Simulation summary

| Crystal | Case | Method | Remark | Result |
|---|---|---|---|---|
| amorphous In-Ga-O with In:Ga = 1:1 | 36 In atoms, defect-free, quenched sample 3 | LAK on r2SCAN geometries | such values missed their lab check, which had only other elements; a learned potential made the glass | mean absolute ¹¹⁵In quadrupolar coupling constant C_Q over all sites 210 MHz; ⟨abs(C_Q)⟩ of ¹¹⁵In over the 15 sites with 5 In–O bonds each 256 MHz; ⟨abs(C_Q)⟩ of ¹¹⁵In over the 21 sites with 6 In–O bonds each 178 MHz |
| amorphous InGaZnO4 of low density (5.53 g/cm³) | 24 In atoms, defect-free, quenched sample 7 | HSE06 on r2SCAN geometries | such values missed their lab check, which had only other elements; a learned potential made the glass | mean absolute ¹¹⁵In quadrupolar coupling constant C_Q over all sites 232 MHz; ⟨abs(C_Q)⟩ of ¹¹⁵In over the 15 sites with 5 In–O bonds each 248 MHz; ⟨abs(C_Q)⟩ of ¹¹⁵In over the 8 sites with 6 In–O bonds each 189 MHz |
| amorphous In-Zn-O with In:Zn = 1:1 | 36 In atoms, defect-free, quenched sample 3 | r2SCAN with semicore states | such values missed their lab check, which had only other elements; a learned potential made the glass | mean absolute ¹¹⁵In quadrupolar coupling constant C_Q over all sites 212 MHz; ⟨abs(C_Q)⟩ of ¹¹⁵In over the 15 sites with 5 In–O bonds each 238 MHz; ⟨abs(C_Q)⟩ of ¹¹⁵In over the 21 sites with 6 In–O bonds each 193 MHz |
| amorphous In-Ga-O with In:Ga = 2:1 | 48 In atoms, defect-free, quenched sample 2 | r²SCAN | such values missed their lab check, which had only other elements; a learned potential made the glass | mean absolute ¹¹⁵In quadrupolar coupling constant C_Q over all sites 207 MHz; ⟨abs(C_Q)⟩ of ¹¹⁵In over the 3 sites with 4 In–O bonds each 213 MHz; ⟨abs(C_Q)⟩ of ¹¹⁵In over the 11 sites with 5 In–O bonds each 231 MHz; ⟨abs(C_Q)⟩ of ¹¹⁵In over the 30 sites with 6 In–O bonds each 195 MHz; ⟨abs(C_Q)⟩ of ¹¹⁵In over the 4 sites with 7 In–O bonds each 231 MHz |
| amorphous In2O3 | 72 In atoms, defect-free, quenched sample 2 | LAK on r2SCAN geometries | such values missed their lab check, which had only other elements; a learned potential made the glass | mean absolute ¹¹⁵In quadrupolar coupling constant C_Q over all sites 197 MHz; ⟨abs(C_Q)⟩ of ¹¹⁵In over the 41 sites with 5 In–O bonds each 207 MHz; ⟨abs(C_Q)⟩ of ¹¹⁵In over the 28 sites with 6 In–O bonds each 183 MHz |
| amorphous In-Ga-O with In:Ga = 1:5 | 12 In atoms, defect-free, quenched sample 1 | LAK on r2SCAN geometries | such values missed their lab check, which had only other elements; a learned potential made the glass | mean absolute ¹¹⁵In quadrupolar coupling constant C_Q over all sites 239 MHz; ⟨abs(C_Q)⟩ of ¹¹⁵In over the 6 sites with 5 In–O bonds each 258 MHz; ⟨abs(C_Q)⟩ of ¹¹⁵In over the 6 sites with 6 In–O bonds each 220 MHz |
| amorphous oxide with a metal composition of In:Ga:Zn = 3:1:1 | 42 In atoms, defect-free, quenched sample 2 | r²SCAN | such values missed their lab check, which had only other elements; a learned potential made the glass | mean absolute ¹¹⁵In quadrupolar coupling constant C_Q over all sites 206 MHz; ⟨abs(C_Q)⟩ of ¹¹⁵In over the 15 sites with 5 In–O bonds each 221 MHz; ⟨abs(C_Q)⟩ of ¹¹⁵In over the 25 sites with 6 In–O bonds each 198 MHz |
| amorphous oxide with a metal composition of In:Ga:Zn = 2:2:1 | 28 In atoms, defect-free, quenched sample 7 | LAK on r2SCAN geometries | such values missed their lab check, which had only other elements; a learned potential made the glass | mean absolute ¹¹⁵In quadrupolar coupling constant C_Q over all sites 220 MHz; ⟨abs(C_Q)⟩ of ¹¹⁵In over the 9 sites with 5 In–O bonds each 292 MHz; ⟨abs(C_Q)⟩ of ¹¹⁵In over the 18 sites with 6 In–O bonds each 179 MHz |
| amorphous oxide with a metal composition of In:Ga:Zn = 2:3:1 | 24 In atoms, defect-free, quenched sample 1 | r²SCAN | such values missed their lab check, which had only other elements; a learned potential made the glass | mean absolute ¹¹⁵In quadrupolar coupling constant C_Q over all sites 201 MHz; ⟨abs(C_Q)⟩ of ¹¹⁵In over the 11 sites with 5 In–O bonds each 198 MHz; ⟨abs(C_Q)⟩ of ¹¹⁵In over the 12 sites with 6 In–O bonds each 205 MHz |
| amorphous oxide with a metal composition of In:Ga:Zn = 4:2:3 | 32 In atoms, defect-free, quenched sample 5 | r2SCAN with semicore states | such values missed their lab check, which had only other elements; a learned potential made the glass | mean absolute ¹¹⁵In quadrupolar coupling constant C_Q over all sites 216 MHz; ⟨abs(C_Q)⟩ of ¹¹⁵In over the 15 sites with 5 In–O bonds each 230 MHz; ⟨abs(C_Q)⟩ of ¹¹⁵In over the 16 sites with 6 In–O bonds each 193 MHz |
| amorphous In-Ga-Zn oxide (In:Ga:Zn = 2:1:2) | 28 In atoms, defect-free, quenched sample 3 | HSE06 on r2SCAN geometries | such values missed their lab check, which had only other elements; a learned potential made the glass | mean absolute ¹¹⁵In quadrupolar coupling constant C_Q over all sites 204 MHz; ⟨abs(C_Q)⟩ of ¹¹⁵In over the 13 sites with 5 In–O bonds each 221 MHz; ⟨abs(C_Q)⟩ of ¹¹⁵In over the 15 sites with 6 In–O bonds each 189 MHz |
| amorphous In-Zn oxide (In:Zn = 1:3) | 18 In atoms, defect-free, quenched sample 4 | r²SCAN | such values missed their lab check, which had only other elements; a learned potential made the glass | mean absolute ¹¹⁵In quadrupolar coupling constant C_Q over all sites 179 MHz; ⟨abs(C_Q)⟩ of ¹¹⁵In over the 9 sites with 5 In–O bonds each 211 MHz; ⟨abs(C_Q)⟩ of ¹¹⁵In over the 9 sites with 6 In–O bonds each 147 MHz |
| amorphous oxide with a metal composition of In:Ga:Zn = 1:1:4 | 12 In atoms, defect-free, quenched sample 4 | r²SCAN | such values missed their lab check, which had only other elements; a learned potential made the glass | mean absolute ¹¹⁵In quadrupolar coupling constant C_Q over all sites 202 MHz; ⟨abs(C_Q)⟩ of ¹¹⁵In over the 5 sites with 5 In–O bonds each 224 MHz; ⟨abs(C_Q)⟩ of ¹¹⁵In over the 7 sites with 6 In–O bonds each 187 MHz |
| amorphous oxide with a metal composition of In:Ga:Zn = 10:1:1 | 60 In atoms, defect-free, quenched sample 3 | HSE06 on r2SCAN geometries | such values missed their lab check, which had only other elements; a learned potential made the glass | mean absolute ¹¹⁵In quadrupolar coupling constant C_Q over all sites 208 MHz; ⟨abs(C_Q)⟩ of ¹¹⁵In over the 4 sites with 4 In–O bonds each 232 MHz; ⟨abs(C_Q)⟩ of ¹¹⁵In over the 22 sites with 5 In–O bonds each 228 MHz; ⟨abs(C_Q)⟩ of ¹¹⁵In over the 31 sites with 6 In–O bonds each 192 MHz; ⟨abs(C_Q)⟩ of ¹¹⁵In over the 3 sites with 7 In–O bonds each 196 MHz |
| amorphous oxide with a metal composition of In:Ga:Zn = 1:2:1 | 18 In atoms, defect-free, quenched sample 4 | HSE06 on r2SCAN geometries | such values missed their lab check, which had only other elements; a learned potential made the glass | mean absolute ¹¹⁵In quadrupolar coupling constant C_Q over all sites 205 MHz; ⟨abs(C_Q)⟩ of ¹¹⁵In over the 7 sites with 5 In–O bonds each 221 MHz; ⟨abs(C_Q)⟩ of ¹¹⁵In over the 11 sites with 6 In–O bonds each 195 MHz |
| amorphous In-Ga-Zn oxide (In:Ga:Zn = 5:1:3) | 40 In atoms, defect-free, quenched sample 4 | r²SCAN | such values missed their lab check, which had only other elements; a learned potential made the glass | mean absolute ¹¹⁵In quadrupolar coupling constant C_Q over all sites 207 MHz; ⟨abs(C_Q)⟩ of ¹¹⁵In over the 18 sites with 5 In–O bonds each 229 MHz; ⟨abs(C_Q)⟩ of ¹¹⁵In over the 22 sites with 6 In–O bonds each 190 MHz |
| amorphous In-Zn-O with In:Zn = 5:1 | 60 In atoms, defect-free, quenched sample 2 | r2SCAN with semicore states | such values missed their lab check, which had only other elements; a learned potential made the glass | mean absolute ¹¹⁵In quadrupolar coupling constant C_Q over all sites 217 MHz; ⟨abs(C_Q)⟩ of ¹¹⁵In over the 31 sites with 5 In–O bonds each 228 MHz; ⟨abs(C_Q)⟩ of ¹¹⁵In over the 28 sites with 6 In–O bonds each 206 MHz |
| amorphous oxide with a metal composition of In:Ga:Zn = 1:1:2 | defect-free | HSE06 on r2SCAN geometries | such values missed their lab check, which had only other elements; a learned potential made the glass | mean absolute C_Q(¹¹⁵In), avg. of 6 quenched samples 220 MHz; lowest per-sample mean magnitude of the ¹¹⁵In nuclear quadrupole coupling constant C_Q across 6 quenched samples 210 MHz; average magnitude of the ¹¹⁵In quadrupole coupling constant C_Q, highest of 6 melt-quenched structures 237 MHz; scatter (1σ) of the mean size of the quadrupole coupling C_Q of ¹¹⁵In (over 6 quenched samples) 12 MHz |
| amorphous oxide with a metal composition of In:Ga:Zn = 3:1:2 | 36 In atoms, defect-free, quenched sample 6 | r²SCAN | such values missed their lab check, which had only other elements; a learned potential made the glass | mean absolute ¹¹⁵In quadrupolar coupling constant C_Q over all sites 209 MHz; ⟨abs(C_Q)⟩ of ¹¹⁵In over the 17 sites with 5 In–O bonds each 222 MHz; ⟨abs(C_Q)⟩ of ¹¹⁵In over the 18 sites with 6 In–O bonds each 202 MHz |
| amorphous In-Ga-Zn oxide (In:Ga:Zn = 2:1:1) | 36 In atoms, defect-free, quenched sample 2 | HSE06 on r2SCAN geometries | such values missed their lab check, which had only other elements; a learned potential made the glass | mean absolute ¹¹⁵In quadrupolar coupling constant C_Q over all sites 205 MHz; ⟨abs(C_Q)⟩ of ¹¹⁵In over the 16 sites with 5 In–O bonds each 216 MHz; ⟨abs(C_Q)⟩ of ¹¹⁵In over the 18 sites with 6 In–O bonds each 193 MHz |
| amorphous oxide with a metal composition of In:Ga:Zn = 2:1:3 | 24 In atoms, defect-free, quenched sample 1 | r²SCAN | such values missed their lab check, which had only other elements; a learned potential made the glass | mean absolute ¹¹⁵In quadrupolar coupling constant C_Q over all sites 196 MHz; ⟨abs(C_Q)⟩ of ¹¹⁵In over the 5 sites with 5 In–O bonds each 221 MHz; ⟨abs(C_Q)⟩ of ¹¹⁵In over the 18 sites with 6 In–O bonds each 190 MHz |